First-principles data

compound	space group	system	method	result
ScVAu4	P4/mmm	-	r²SCAN	density of states N(E) averaged over approximately E_F ± 0.4 eV 0.461 states/eV per atom; spin polarization P close to the Fermi level 30.62 %; largest atomic spin magnetic moment 2.123 μB
Al2Cu3Zn	Imma	(001) facet, d_slab = 12.5 Å	r²SCAN	work function Φ 4.74 eV